DFT results

ZnTe (space group Pa-3); the study of doping limits (r²SCAN+rVV10, against HSE06's band edges); p-type doping limit above the valence-band top -0.58 eV; n-type doping limit below the conduction-band bottom -0.01 eV